DFT results

Calculations on (01-12) cleavage through a layer of interstitial H in rhombohedral LiTaO3 (space group #161) (LiNbO3-type structure, 7.12 H per nm² or 2 per primitive cell of the plane, neutral cell, cut between atomic planes 1.03 Å apart, with Li outermost on one side and O on the other, with H on the relaxed surface after cleaving, on the side cut with Li outermost) with r²SCAN yield a Bader charge on H (lower of 2 distinct values) of -0.07 e, a higher of the 2 distinct H Bader charges of 0.06 e, a d_min(H-H) of 0.751 Å, a lower of the 2 distinct heights h_H of hydrogen over the uppermost host-lattice atom of 1.26 Å and a Δz of H above the topmost host-lattice atom (upper of 2 unique values) of 1.74 Å.